At the r2SCAN+SOC level, a monoclinic BaPt2GeBi(100) slab in #11 (14.3 Å slab) shows a N(E) within ~0.2 eV of E_F of 0.473 states/eV per atom.
According to TASK, a sheet of Mo2S2SeTe in C2/m (2 layers) has a hole effective mass (harmonic mean over directions) of 2.376 m_0.
At the r2SCAN meta-GGA level, the (100) surface of Ir2PdSi2 in P4/mbm (14.0 Å film) shows an E_surf of 2.2 J m-2.
According to HSE06+D3(BJ), Fe incorporated on the Hg sublattice (Fe_Hg) in alpha-HgS (on 1 of 12 sublattice sites) has a computed largest gap near E_F of 1.956 eV, a computed electronic gap between occupied and empty levels of 1.956 eV, a total spin magnetic moment of the cell of 4 μB and a maximum local spin moment of 3.558 μB. As measured, undoped HgS (P3121) has a band gap of 2.0 eV (red form).